Computed values

At the PBEsol on HSE06 geometries level, the S–F complex (SO–FO) in m-HfO₂ (charge 0, spin 1/2, on the O site with 3 Hf at a mean 2.08 Å and the O site with 3 Hf at a mean 2.08 Å, about C1 symmetry, nucleus: O with 4 Hf at 2.12 to 2.28 Å, 2.14 Å from the atom with the most spin) (remark: this charge is never the stable one) shows a ¹⁷O isotropic hyperfine coupling constant of 1.50 MHz, a ¹⁷O anisotropic hfi parameter (A∥ − a)/2 of -6.07 MHz, a nuclear quadrupole coupling constant of ¹⁷O of -0.35 MHz and a Voronoi spin population of the atom of 0.074 electrons.
At the PBEsol on HSE06 geometries level, C on O's site next to interstitial Cu in alpha-Al2O3 [R-3c] (charge 0, spin 1/2, about C1 symmetry, nucleus: O with 4 Al at 1.88 to 2.12 Å and 1 Cu at 2.06 Å, 2.06 Å from the atom with the most spin) shows a ¹⁷O isotropic hyperfine coupling constant of -33.8 MHz, a ¹⁷O anisotropic hfi parameter (A∥ − a)/2 of -8.36 MHz, a nuclear quadrupole coupling constant of ¹⁷O of 1.38 MHz and a Voronoi spin population of the atom of 0.048 electrons.